Simulation summary

- (101) surface of α-cristobalite SiO₂ with 4.9 Q³ silanols per nm², reaction O-ZrCl(OH)2* + H2O → O-Zr(OH)3* + HCl (co-reactant's ligand exchange; following O-H* + ZrCl4 → O-ZrCl3* + HCl and then O-ZrCl3* + H2O → O-ZrCl2(OH)* + HCl and then O-ZrCl2(OH)* + H2O → O-ZrCl(OH)2* + HCl; the grafted Zr is bonded to one O and one OH of the surface), 1.63 nm² supercell: RPBE//r2SCAN+rVV10 (remark: not checked against measurements) energy of adsorption of the unreacted species (exothermic taken as negative) -0.31 eV, E_rxn (non-interacting reactants to non-interacting products) 0.37 eV, E(adsorbed products before desorption) − E(separated reactants) 0.20 eV, gaseous product desorption energy 0.17 eV
- β-Si3N4(0001) with 6.0 NH2 and 6.0 NH per nm², etch step (*N)2Si(OH)2 + HF(g) → (*N)SiF(OH)2 + *NH (HF breaking the Si-N back bond; once the site has reacted with 1 H2O; the site also has a dative bond to *NH2), 1.50 nm² cell: HSE06-D3(BJ)//r2SCAN+rVV10 with a ωB97M-V cluster correction (remark: not checked against measurements) adsorption energy of the pre-reaction complex (negative if exothermic) -0.76 eV
- Cl-terminated Si(100)-(2×1) (one Cl per dimer atom), etch step ClF(g) → Cl (on the site's neighbour Si and a further Si) + F (on the site's own Si), with the surface's Si-Si parted, and Si-Cl formed (the first reaction of ClF near the Si-Si dimer bond of (*Si)2(*SiCl)SiCl), 1.18 nm² surface cell: rev-vdW-DF2//r2SCAN+rVV10 (remark: not checked against measurements) adsorption energy of the pre-reaction complex (negative if exothermic) -0.22 eV
- H-covered Ge(001)-2×1, reaction SnH4(g) + H* → SnH3* + H2(g) (exchange with a surface group; the two bonds swap partners) at a surface Ge atom, 2.56 nm² cell: r2SCAN+rVV10 (remark: not checked against measurements) precursor-state adsorption energy before reaction (negative = bound) -0.25 eV, reaction energy with both reactants and products at infinite separation -0.66 eV, energy of reaction from isolated reactants to adsorbed products, before any product desorbs -0.67 eV, product desorption energy 0.01 eV
- fluorinated α-Al2O3(0001), with 15.3 F per nm², ligand transfer F* + B(CH3)3 → CH3* + BF(CH3)2, which hands CH3 to a top Al atom (originally bonded to 3 O and 3 F), 1.37 nm² cell: HSE06-D3(BJ)//r2SCAN+rVV10 (remark: not checked against measurements) adsorption energy of the unreacted molecule (negative = exothermic) -0.36 eV, ΔEr between separated reactants and separated products, surface in its lowest-lying structure found 1.25 eV